First-principles data

- glassy C0.31N0.28Si0.24H0.17 (density 2.571 g/cm³): r²SCAN+rVV10 (remark: a learned potential made the glass) Young modulus 204 GPa, mean coordination number 3.37, average distance between bonded atoms 1.681 Å, E_form -0.335 eV per atom, pressure (−Tr(σ)/3) 1.1 GPa
- glassy B49C51 (density 2.808 g/cm³): r²SCAN+rVV10 (remark: a learned potential made the glass) Young modulus 448 GPa, mean coordination number 4.31, average distance between bonded atoms 1.622 Å, E_form 0.414 eV per atom, pressure (−Tr(σ)/3) 13 GPa
- amorphous B42H23Si23N12 at 1.703 g/cm³: r²SCAN+rVV10 (remark: a learned potential made the glass) Young modulus 77.5 GPa, mean coordination number 4.51, average distance between bonded atoms 1.875 Å, E_form -0.105 eV per atom, pressure (−Tr(σ)/3) -1.5 GPa
- glassy Si (density 2.285 g/cm³): r²SCAN+rVV10 (remark: a learned potential made the glass) Young modulus 119 GPa, mean coordination number 3.97, average distance between bonded atoms 2.359 Å, E_form 0.252 eV per atom, pressure (−Tr(σ)/3) -0.34 GPa
- amorphous Si61C20N19 at 2.745 g/cm³: r²SCAN+rVV10 (remark: a learned potential made the glass) Young modulus 214 GPa, average distance between bonded atoms 2.000 Å, E_form -0.156 eV per atom, pressure (−Tr(σ)/3) -3.8 GPa
- glassy C0.52Si0.36H0.12 (density 2.365 g/cm³): r²SCAN+rVV10 (remark: a learned potential made the glass) Young modulus 202 GPa, average distance between bonded atoms 1.864 Å, E_form 0.260 eV per atom, pressure (−Tr(σ)/3) -5.9 GPa
- glassy N43O10Si47 (density 2.589 g/cm³): r²SCAN+rVV10 (remark: a learned potential made the glass) Young modulus 179 GPa, average distance between bonded atoms 1.807 Å, E_form -1.15 eV per atom, pressure (−Tr(σ)/3) -4.8 GPa
- glassy H0.3Si0.3N0.21C0.19 (density 1.930 g/cm³): r²SCAN+rVV10 (remark: a learned potential made the glass) Young modulus 97.2 GPa, average distance between bonded atoms 1.818 Å, E_form -0.361 eV per atom, pressure (−Tr(σ)/3) -2.9 GPa
- glassy B0.43N0.3H0.27 (density 2.879 g/cm³): r²SCAN+rVV10 (remark: a learned potential made the glass) Young modulus 493 GPa, mean coordination number 4.21, average distance between bonded atoms 1.571 Å, E_form -0.377 eV per atom, pressure (−Tr(σ)/3) 34 GPa
- amorphous C64Si17H14N5 at 2.744 g/cm³: r²SCAN+rVV10 (remark: a learned potential made the glass) Young modulus 308 GPa, mean coordination number 3.57, average distance between bonded atoms 1.651 Å, E_form 0.283 eV per atom, pressure (−Tr(σ)/3) 10 GPa
- glassy Si0.39C0.33H0.28 (density 1.916 g/cm³): r²SCAN+rVV10 (remark: a learned potential made the glass) Young modulus 102 GPa, average distance between bonded atoms 1.914 Å, E_form 0.0861 eV per atom, pressure (−Tr(σ)/3) -3.2 GPa
- amorphous C65B28H7 at 3.063 g/cm³: r²SCAN+rVV10 (remark: a learned potential made the glass) Young modulus 635 GPa, mean coordination number 4.24, average distance between bonded atoms 1.577 Å, E_form 0.506 eV per atom, pressure (−Tr(σ)/3) 30 GPa
- glassy C-H (50 at.% H, balance C, density 2.273 g/cm³): r²SCAN+rVV10 (remark: a learned potential made the glass) Young modulus 288 GPa, mean coordination number 3.83, average distance between bonded atoms 1.497 Å, E_form 0.180 eV per atom, pressure (−Tr(σ)/3) 32 GPa
- amorphous Si95H5 at 2.312 g/cm³: r²SCAN+rVV10 (remark: a learned potential made the glass) Young modulus 112 GPa, average distance between bonded atoms 2.349 Å, E_form 0.260 eV per atom, pressure (−Tr(σ)/3) 1.3 GPa
- glassy Si–C (30 at.% Si and 70 at.% C, density 2.154 g/cm³): r²SCAN+rVV10 (remark: a learned potential made the glass) Young modulus 164 GPa, mean coordination number 3.34, average distance between bonded atoms 1.750 Å, E_form 0.497 eV per atom, pressure (−Tr(σ)/3) -1.9 GPa
- amorphous Si73H14N13 at 2.498 g/cm³: r²SCAN+rVV10 (remark: a learned potential made the glass) Young modulus 123 GPa, average distance between bonded atoms 2.189 Å, E_form -0.00814 eV per atom, pressure (−Tr(σ)/3) 4.4 GPa